First-principles data

With r2SCAN+rVV10, we obtain for the etch step (*Ge)(*GeH)2GeH + H2(g) → (*GeH)2GeH2 + *GeH (H2 breaking the Ge-Ge back bond) on H-Ge(110) surface with each top Ge atom singly terminated (simulation box with 1.36 nm² in-plane area) a Ge-H bond length at the saddle point, shorter of two new bonds of 1.93 Å, a Ge-H distance at the TS (longer of the two bonds formed) of 2.36 Å, a scissile H–H bond length in the transition-state geometry of 0.82 Å, a scissile Ge–Ge bond length in the transition-state geometry of 3.46 Å and a lower bound on the imaginary frequency of the transition state of 606 cm^-1.